First-principles data

r2SCAN+U predicts that V5O6(BO3) in Cmc2_1, #36 has an electron mass parallel to the c-axis of 16 m_0 and an a-axis electron effective mass of 28 m_0.